With ωB97M-V//r²SCAN+rVV10, we obtain for the reaction O-H* + Ru(tmm)(CO)3 → O-Ru(CO)3(tmm·H)* (Ru(tmm)(CO)3 = tricarbonyl(trimethylenemethane)ruthenium) at a full inhibitor layer of (3-aminopropyl)triethoxysilane (bound by APTES + H* → SiC7H18NO2* + C2H6O; 1.4 per nm²), less one molecule per cell, on amorphous SiO2 with 4.1 OH per nm² (1.45 nm² cell) (remark: not checked against measurements; one patch of a glass that a learned potential made; the slab has a lower form) a reaction energy from the separated reactants to the adsorbed products of -0.96 eV.

With RPBE//rev-vdW-DF2, we obtain for the reaction Zn(Me-amd)* → Zn* + Me-amd* on Ir(111) (Me-amd: N,N'-dimethylacetamidinate) (remark: this method puts whole depositions too far uphill) a ΔE_rxn (species adsorbed separately) of -0.46 eV.

With rev-vdW-DF2//r²SCAN+rVV10, we obtain for the reaction MoF6 → MoF5* + F* on bare (0001) face of cobalt (0.84 nm² supercell) (remark: not checked against measurements; other bonds change too) a reaction energy with the products still adsorbed and the surface annealed, referenced to the separated reactants of -1.43 eV.

With r²SCAN+rVV10, we obtain for the reaction [C4H9O3P]H* + HfCl4 → [C4H9O3P]HfCl3* + HCl at a full inhibitor layer of butylphosphonic acid (bound by BuPO3H2 → PC4H10O3* + ½ H2; 5.9 per nm²), less one molecule per cell, on bare Mo(110) (1.54 nm² cell) (remark: not checked against measurements; the reference layer relaxed to a lower form) an overall reaction energy, separated reactants to separated products of 1.72 eV.

With optB88-vdW//rev-vdW-DF2, we obtain for the decomposition of adsorbed HfI3 to adsorbed HfI2 and adsorbed I on silicon-terminated HfSi(210) (indexed with b < c < a) (remark: this method puts whole depositions too far uphill) a ΔE_rxn (species adsorbed separately) of 0.53 eV.

Calculations on the ligand transfer F* + BCl3 → Cl* + BFCl2, which hands Cl to a top Al atom (originally bonded to 3 O and 3 F; already with 1 Cl in place of as many F) on α-Al2O3(0001) slab with a fluorinated surface holding 15.3 F per nm² (1.37 nm² surface cell) with rev-vdW-DF2//r²SCAN+rVV10 (remark: not checked against measurements; a surface atom is also pulled from its site; the product has a lower form) yield an overall reaction energy, separated reactants to separated products of 1.77 eV and an E_des of the gaseous product of 0.12 eV.

Calculations on the reaction Mo(CO)6 → Mo(CO)5* + CO* at a full inhibitor layer of acetylacetone (enol) (bound by Hacac → C5H7O2* + ½ H2; 2.7 per nm²) on bare (110) face of tungsten (1.48 nm² supercell) with rev-vdW-DF2//r²SCAN+rVV10 (remark: not checked against measurements; other bonds change too; the inhibitors move aside, over an unknown barrier) yield a reaction energy from the separated reactants to the adsorbed products of 0.56 eV.

With RPBE//rev-vdW-DF2, we obtain for the reaction Ni(dmap)* → Ni* + dmap* on Si-terminated NiSi2(111) (dmap: 1-dimethylamino-2-propoxide) (remark: this method puts whole depositions too far uphill) a ΔE_rxn (species adsorbed separately) of 0.20 eV.

With optB88-vdW//rev-vdW-DF2, we obtain for *CH3CH2CHC → *CH3CHCHC + *H on the Al/Ir-terminated IrAl(110) facet (remark: not checked against measurements) a ΔE_rxn (species adsorbed separately) of 0.16 eV.

Calculations on the surface reaction TaF5(ads) + SiH3(ads) → TaF4(ads) + SiH3F(ads) on Si-terminated TaSi2(10-12) with r²SCAN+rVV10//rev-vdW-DF2 (remark: this method puts whole depositions too far uphill) yield a ΔE_rxn (species adsorbed separately) of -0.41 eV.

Calculations on the reaction Si-H* + HfCpCl3 → Si-HfCl3* + CpH (HfCpCl3 = trichloro(cyclopentadienyl)hafnium) on Si(100) (2×1) reconstructed surface with every dimer atom capped by one H (1.18 nm² supercell) with rev-vdW-DF2//r²SCAN+rVV10 (remark: not checked against measurements) yield a reaction energy from the separated reactants to the adsorbed products of 1.00 eV, an overall reaction energy, separated reactants to separated products of 1.36 eV and a by-product desorption energy of 0.36 eV.

Calculations on OH(ads) → H(ads) + O(ads) on Rh(111) with 9.9 O atoms per nm² preadsorbed (surface cell area 1.01 nm²) with RPBE//rev-vdW-DF2 (remark: not checked against measurements; the layer rearranges into a higher form than its reference, and a lower one may exist; the search may have missed a lower arrangement of the layer; the products may have a lower form, or attract) yield a ΔE_rxn (species adsorbed separately) of 0.82 eV.

Calculations on the reaction Co(Me-amd)* → Co* + Me-amd* on Al/Co-terminated CoAl(110) (Me-amd: N,N'-dimethylacetamidinate) with optB88-vdW//rev-vdW-DF2 (remark: this method puts whole depositions too far uphill; the program warned about an electronic state) yield a ΔE_rxn (species adsorbed separately) of -0.23 eV.

With RPBE//rev-vdW-DF2, we obtain for the reaction CNH* → NH* + C* on Al-terminated Al3Ta(110) (remark: not checked against measurements) a ΔE_rxn (species adsorbed separately) of -0.47 eV.

Calculations on the reaction Ru(CH2CHCH2)2(cod)* + O* → Ru(CH2CHCH2)(CH2CHCH)(cod)* + OH* on Ru(0001) (cod: 1,5-cyclooctadiene) with r²SCAN+rVV10//rev-vdW-DF2 (remark: this method puts whole depositions too far uphill) yield a ΔE_rxn (species adsorbed separately) of -2.11 eV.

Calculations on the formation of MoF2* and F* from MoF3* on the Mo/N-terminated β-Mo2N(001) slab with rev-vdW-DF2 (remark: this method puts whole depositions too far uphill) yield a ΔE_rxn (species adsorbed separately) of 0.01 eV.

Calculations on the reaction Ru(dmbd)(CO)3 → C9H9O3Ru* + H* (by C-H scission; Ru(dmbd)(CO)3 = tricarbonyl(2,3-dimethylbutadiene)ruthenium) on model of the native oxide film on cobalt, wurtzite CoO(0001) with bridging OH at a surface density of 5.7 nm⁻² (1.40 nm² supercell) with rev-vdW-DF2//r²SCAN+rVV10 (remark: not checked against measurements; this method nearly closes the oxide's gap) yield a reaction energy from the separated reactants to the adsorbed products of 0.03 eV.

Calculations on adsorbed AlH3Cl + adsorbed Cu → adsorbed AlH2Cl + adsorbed CuH on Al-terminated θ-CuAl2(001) with rev-vdW-DF2 (remark: this method puts whole depositions too far uphill; the surface itself rearranges) yield a ΔE_rxn (species adsorbed separately) of 0.04 eV.

Calculations on *CH2CHCH → *CHCHCH + *H on the Hf/N-terminated HfN(100) facet with r²SCAN+rVV10//rev-vdW-DF2 (remark: not checked against measurements; the program warned about an electronic state) yield a ΔE_rxn (species adsorbed separately) of -0.01 eV.

Calculations on the reaction O-H* + Zr(NMe2)4 → O-Zr(NMe2)3* + HNMe2 (first ligand exchange) on m-ZrO2(001) surface hydroxylated with 7.5 bridge-bonded OH per nm² (1.07 nm² surface cell) with rev-vdW-DF2//r²SCAN+rVV10 (remark: not checked against measurements; other bonds change too) yield a reaction energy ΔE, separated reactants → separated products of -2.47 eV and a reaction energy to the adsorbed product state, referenced to the separated reactants, before desorption of -2.56 eV.

With rev-vdW-DF2, we obtain for *CO2 → *CO + *O on the Al/Ni-terminated NiAl(110) facet (remark: not checked against measurements) a ΔE_rxn (species adsorbed separately) of -0.61 eV.

With rev-vdW-DF2//r²SCAN+rVV10, we obtain for the reaction PCl3 → PCl2* + Cl* (opening one of the surface's Si-Ge bonds) on dimerized (100) face of Si0.5Ge0.5 (2×1 reconstruction, every dimer atom singly H-terminated) (1.22 nm² supercell) (remark: not checked against measurements; one random arrangement of the alloy) a reaction energy with the products still adsorbed and the surface annealed, referenced to the separated reactants of -0.87 eV.

With rev-vdW-DF2, we obtain for the conversion of adsorbed CCCHCHCHCHCHO and adsorbed oxygen into adsorbed CCCHCHCHCHCO and adsorbed OH on Cu(111) (remark: not checked against measurements) a ΔE_rxn (species adsorbed separately) of 0.03 eV.

With rev-vdW-DF2, we obtain for the reaction Ti(N(CH3)2)2(NH3)Cl* → Ti(N(CH3)2)2(NH2)Cl* + H* on N/Ti-terminated TiN(100) (remark: this method puts whole depositions too far uphill) a ΔE_rxn (species adsorbed separately) of -0.65 eV.

With rev-vdW-DF2, we obtain for the reaction Rh(CH3CH(CH2)CH3)F* → RhF* + CH3CH(CH2)CH3* on Al/Rh-terminated RhAl(110) (remark: this method puts whole depositions too far uphill) a ΔE_rxn (species adsorbed separately) of 0.65 eV.

Calculations on the reaction B-O + H2O → B-OH + H-O of one molecule with one B-O bond in BPSG with an atomic ratio B:P:Si = 3:2:14 (modeled as Si28B6P4O75) (at a single typical bond 1.35 Å long, where the attacked boron has 3 B–O bonds and the leaving oxygen has 1 O–B and 1 O–Si bonds 142° apart) with rev-vdW-DF2 on r²SCAN+rVV10 geometries (remark: the same calculation in r2SCAN+rVV10 missed its lab check on reaction energies; the glass is a bond-switching model) yield an energy of the product minus that of the free molecule plus the empty glass of -0.17 eV.

With r²SCAN on r²SCAN+rVV10 geometries, we obtain for the reaction Si-H + H2O → Si-OH + H2 of one molecule with one Si-H bond in amorphous hydrogenated silicon carbonitride (a-SiCN:H) containing 21 at.% hydrogen (Si46N32C26H28 model) (averaged over 3 representative bonds) (remark: the same calculation in r2SCAN+rVV10 missed its lab check on reaction energies; the glass is a bond-switching model; this glass's gap and easiest reactions may be those of defects; many such bonds gave no path) an overall reaction energy from the separated molecule and glass to the reacted glass and gaseous by-product (negative if exothermic) of -0.77 eV.

Calculations on the surface reaction C2H5* → C2H4* + H* on the Si-terminated PtSi(011) surface (axes b < a < c) with optB88-vdW//rev-vdW-DF2 (remark: not checked against measurements) yield a ΔE_rxn (species adsorbed separately) of -0.10 eV.

With RPBE//rev-vdW-DF2, we obtain for *CH2OH → *CHOH + *H on the Ni/Si-terminated NiSi(111) facet (remark: not checked against measurements) a ΔE_rxn (species adsorbed separately) of 0.20 eV.

Calculations on the etch step *AlF2 + *F → AlF3(g) (the Al is an adatom, and takes F from the terrace) on RuAl(110) with 9.0 F per nm² on its terrace (1.00 nm² cell) with r²SCAN+rVV10 (remark: not checked against measurements; its electronic state is in doubt; other bonds change too; r2SCAN+rVV10's magnetism here may be an artefact) yield an energy of reaction with the products at infinite separation of 1.20 eV and a ΔEr for forming the adsorbed products, before they desorb of -0.74 eV.

Calculations on the reaction Mo((CH3)3CN)2(N(CH3)2)2* + H* → Mo((CH3)3CN)2(N(CH3)2)* + HN(CH3)2* on Si-terminated Mo3Si(110) with RPBE//rev-vdW-DF2 (remark: this method puts whole depositions too far uphill) yield a ΔE_rxn (species adsorbed separately) of -1.48 eV.

Calculations on the reaction C2H4(g) → C2H4* (addition to dangling bonds; one C atom bonds to each site) at two neighbouring atoms of a step's edge (bare Si and bare Si) on otherwise H-passivated 4H-SiC(000-1) surface with bilayer-high steps (2.62 nm² surface cell) with ωB97M-V//r²SCAN+rVV10 (remark: not checked against measurements; a structure isn't fully relaxed; its electronic state is in doubt) yield a reaction energy relative to the separated reactants of -3.98 eV.